Calculated properties

Compound & Space group & Functional & Remark & Energy of mixing from K4AgAuSb2 and K4AgAuBi2 in the C2/m structure [meV/atom] \\
\hline
K$_8$Ag$_2$Au$_2$BiSb$_3$ & Cm & r2SCAN & doubtful: it includes the strain energy of another functional's geometry & 0.579 \\
K$_4$AgAuBiSb & Cm & r2SCAN & doubtful: it includes the strain energy of another functional's geometry & 0.802 \\